| Crystal | Case | Theory | Remark | Result |
|---|---|---|---|---|
| β-Ga2O3 | Sb_Ga center, charge +1, spin 1/2, on the Ga site with 6 O at a mean 2.00 Å, about Cs symmetry, nucleus: O with 3 Ga at 1.89 to 2.15 Å and 1 Sb at 2.09 Å, 2.09 Å from the atom with the most spin | DD-PBE0 on HSE06 geometries | this charge is never the stable one | ¹⁷O isotropic hyperfine coupling constant -84.1 MHz; ¹⁷O anisotropic hfi parameter (A∥ − a)/2 -13.4 MHz; Voronoi spin population of the atom 0.082 electrons |
| the aqueous oxidation of the Si-H bond of SiH(SiH3)F-H (a cluster model of silicon) by H2O2 | 3 further explicit waters, etchant at 1 mol/L, multistep oxidation | ωB97M-V/SMD//B3LYP-D4 | this method missed its lab check; the change with temperature is unreliable | effective activation Gibbs energy at 80 °C (maximum rise above the lowest preceding minimum, reactants included) 123.1 kJ/mol; common logarithm of the transition-state theory (TST) rate per bond per second in 1 molar etchant at 80 °C -5.3 |